Calculated properties

compound & space group & system & theory & computed smallest direct gap [eV] \\
\hline
ZrSi3O8 & Immm & - & PBE+U & 3.045 \\
HfPtS2Te2 & - & sheet & RPBE & 0.421 \\
GaAl4P4As & No. 160 & at a pressure of 2 GPa & r2SCAN & 2.369 \\
BaFCl & No. 129 & - & HSE06@PBE & 6.814 \\
NaNbS2 (sodium niobium sulfide) & No. 194 & -2.25% biaxial strain in (0001), no Poisson relaxation & HSE06@PBE & 1.937 \\
BaPbZr2O6 (barium lead zirconium oxide) & No. 107 & - & HSE06 & 4.952 \\
ordered Sn0.125Si0.875C & No. 156 & biaxially strained by -1.2% in the (0001) plane & GFN1-xTB (tight binding) & 2.652 \\
K2TaNbO6 (potassium tantalum niobium oxide) & No. 225 & at a pressure of 2.5 GPa & HSE06@PBE & 3.735 \\